Formula & System & Functional & Remark & Result \\
\hline
gaseous Rh(Me-amd)(C2H4)2 & name: (N,N'-dimethylacetamidinato)bis(ethylene)rhodium & binary-encounter-Bethe (BEB) theory on G0W0 levels//ωB97X-D3(BJ) & not checked against measurements & peak electron-impact total ionization cross section (TICS) 36.3 Å²; electron energy at the ionization cross section maximum 72 eV \\
gaseous ScH(tBu)2 & name: bis(tert-butyl)hydridoscandium & binary-encounter-Bethe (BEB) theory on G0W0 levels//ωB97X-D3(BJ) & not checked against measurements & peak electron-impact total ionization cross section (TICS) 29.4 Å²; electron energy at the ionization cross section maximum 70 eV \\
gaseous Mo(iPrCp)H2 & name: dihydrido(isopropylcyclopentadienyl)molybdenum & binary-encounter-Bethe (BEB) theory on G0W0 levels//ωB97X-D3(BJ) & not checked against measurements & peak electron-impact total ionization cross section (TICS) 27.5 Å²; electron energy at the ionization cross section maximum 70 eV \\
gaseous Zn(allyl)Me & name: (allyl)(methyl)zinc & binary-encounter-Bethe (BEB) theory on G0W0 levels//ωB97X-D3(BJ) & this method missed its lab check & peak electron-impact total ionization cross section (TICS) 14.6 Å² \\
gaseous Ir(CO)(PH3) & name: carbonyl(phosphine)iridium & binary-encounter-Bethe (BEB) theory on G0W0 levels//ωB97X-D3(BJ) & not checked against measurements & peak electron-impact total ionization cross section (TICS) 16.4 Å²; electron energy at the ionization cross section maximum 68 eV \\
gaseous SbEt3 & name: triethylantimony & binary-encounter-Bethe (BEB) theory on G0W0 levels//ωB97X-D3(BJ) & this method missed its lab check & peak electron-impact total ionization cross section (TICS) 23.9 Å² \\
gaseous Te(vinyl)Cl & name: chloro(vinyl)tellurium & binary-encounter-Bethe (BEB) theory on G0W0 levels//ωB97X-D3(BJ) & this method missed its lab check & peak electron-impact total ionization cross section (TICS) 14.1 Å² \\
gaseous NiF(iPr-amd) & name: (N,N'-diisopropylacetamidinato)fluoronickel & binary-encounter-Bethe (BEB) theory on Hartree-Fock orbitals with an ωB97M-V threshold & not checked against measurements & peak electron-impact total ionization cross section (TICS) 26.2 Å²; electron energy at the ionization cross section maximum 86 eV \\
gaseous RuO2 & name: ruthenium dioxide & binary-encounter-Bethe (BEB) theory on G0W0 levels//ωB97X-D3(BJ) & not checked against measurements & peak electron-impact total ionization cross section (TICS) 8.67 Å²; electron energy at the ionization cross section maximum 88 eV \\
gaseous MoCl(CO)2 & name: dicarbonylchloromolybdenum & binary-encounter-Bethe (BEB) theory on G0W0 levels//ωB97X-D3(BJ) & not checked against measurements; a ground state's spin is unsure & peak electron-impact total ionization cross section (TICS) 15.1 Å²; electron energy at the ionization cross section maximum 77 eV \\
gaseous BMe3(OH2) & name: aquatrimethylboron & binary-encounter-Bethe (BEB) theory on Hartree-Fock orbitals with an ωB97M-V threshold & this method missed its lab check & peak electron-impact total ionization cross section (TICS) 13.7 Å² \\
gaseous LaPhCl2 & name: dichloro(phenyl)lanthanum & binary-encounter-Bethe (BEB) theory on Hartree-Fock orbitals with an ωB97M-V threshold & not checked against measurements & peak electron-impact total ionization cross section (TICS) 23.8 Å²; electron energy at the ionization cross section maximum 70 eV \\
gaseous GaH(NH3) & name: amminehydridogallium & binary-encounter-Bethe (BEB) theory on Hartree-Fock orbitals with an ωB97M-V threshold & this method missed its lab check & peak electron-impact total ionization cross section (TICS) 7.46 Å² \\
gaseous MgH(vinyl) & name: hydrido(vinyl)magnesium & binary-encounter-Bethe (BEB) theory on Hartree-Fock orbitals with an ωB97M-V threshold & this method missed its lab check & peak electron-impact total ionization cross section (TICS) 8.75 Å² \\
gaseous ZrH3Cl & name: chlorotrihydridozirconium & binary-encounter-Bethe (BEB) theory on G0W0 levels//ωB97X-D3(BJ) & not checked against measurements & peak electron-impact total ionization cross section (TICS) 9.64 Å²; electron energy at the ionization cross section maximum 65 eV \\
gaseous ReO2F3 & name: trifluorodioxorhenium & binary-encounter-Bethe (BEB) theory on G0W0 levels//ωB97X-D3(BJ) & not checked against measurements & peak electron-impact total ionization cross section (TICS) 10.3 Å²; electron energy at the ionization cross section maximum 110 eV \\